Pd2AuSb [P4/mmm, no. 123]; DFT (r2SCAN); interband ε2 (3 eV) 12; interband ε2 (5 eV) 7.7
PbLa3I3 [I4132]; r2SCAN+rVV10; shear modulus 15.9 GPa; Young's modulus 40.9 GPa; Poisson ratio 0.28; density 6.16 g/cm³; hydrostatic bulk modulus 31.2 GPa; universal anisotropy index 3.3